Computed values

- MnCuTe2 (I-42d): r2SCAN meta-GGA net magnetic moment 1.00 μB/atom
- RuCsCl6 (R-3m): r2SCAN meta-GGA formation energy -1.11 eV/atom
- potassium dititanate (K2Ti2O5) (C2/m): r2SCAN+rVV10 bulk modulus 71 GPa
- beta-tellurium monoiodide (C2/m): optB86b-vdW theoretical band gap 0.54 eV; vs expt.: band gap = 0.78 eV (β, single crystal, thermal gap from conductivity, electrical conductivity vs temperature)
- VCa4O5 (R-3m): r2SCAN+U+rVV10 volume 12.8 Å³/atom
- Pb2HgCl6 (Pmc21): r2SCAN+rVV10 density 6.37 g/cm³, energy above competing phases 69 meV/atom, cohesive energy 2.84 eV/atom
- Mn3SiN4 (I-4m2): r2SCAN meta-GGA largest atomic moment 3.06 μB, magnetisation 0.00 T, size of the spin polarisation at Fermi level 0.0 %, lead of parallel spins over the best other order -121 meV per magnetic atom
- Rb2ReF6 (P-3m1): r2SCAN meta-GGA density 5.27 g/cm³, energy above competing phases -74 meV/atom, cohesive energy 4.37 eV/atom
- ZnHfP2 (P3m1): HSE06 hybrid DFT density 6.45 g/cm³, energy above competing phases 132 meV/atom
- KAlS2 (C2), no spin: DFT (PBE) volume 26.2 Å³/atom
- BeLi2S2 (Ibam): r2SCAN+rVV10 formation energy -1.33 eV/atom
- Ag2CsPS4 (C2): HSE06 hybrid DFT theoretical least direct gap 2.89 eV
- HfBiGdO2 (Cmcm): r2SCAN meta-GGA (remark: the magnetic order is undecided) largest atomic moment 6.88 μB, magnetisation 0.00 T, size of the spin polarisation at Fermi level 0.0 %, lead of parallel spins over the best other order -3 meV per magnetic atom
- Cu6BaP2 (I4/mmm): r2SCAN+rVV10 formation energy -0.36 eV/atom
- Fe2BaO2Se2 (C2/m): HSE06 hybrid DFT theoretical band gap 2.63 eV
- Li2NiMnO4 (P2): r2SCAN+U density 4.71 g/cm³, energy above competing phases 34 meV/atom